When RhPdCu2ZnAl3 (space group R3m) is calculated with HSE06, the calculated band gap is 0.00 eV.

When Rb4Sc15S21 (space group Cm) is calculated with r2SCAN+rVV10, the calculated band gap is 0.00 eV.

When La4Nd2O9 (space group P-3m1) is calculated with HSE06 (remark: 4f levels left out), the calculated band gap is 5.29 eV.

We ran an optimally tuned hybrid with spin-orbit coupling on BiSc2SbO8 (space group P2/c) and found that its calculated band gap is 3.87 eV.